Simulation summary

According to HISS, the F dopant at the O site of amorphous In-Zn-O with cation ratio In:Zn = 1:2 (site-averaged) (remark: a learned potential made the glass; not checked against measurements) has a ΔE for filling V_O with ½F2 (q = +2 → +1, EF = E_CBM, negative if favorable) of -4.58 eV.
According to rev-vdW-DF2, CH3C(CH)(CH3)NH2* → CH3C(C)(CH3)NH2* + H* on Co(0001) (remark: this method missed its lab check) has an activation energy from the adsorbed reactant of 0.28 eV.
At the r²SCAN level, the Sn_Si–Vac_O center in α-quartz silicon dioxide [P3221, #154] (net magnetization 1 μB (q = +1), 0 μB (q = 0)) (remark: one charge is never the lowest (negative U); this method missed its lab check) shows an ε(+/0) − Ev of 1.04 eV and an Ec − ε(+/0) of 5.56 eV.
According to a collision-limit estimate on r2SCAN-D4//PBE0-D3(BJ) with Lindemann falloff, the gas-phase reaction SiF3CH3 → SiF3CH2 + H (remark: not checked against measurements) has a log10 of the upper limit to the rate constant in s⁻¹ at 300 °C in 100 Pa of N2 of -20.0.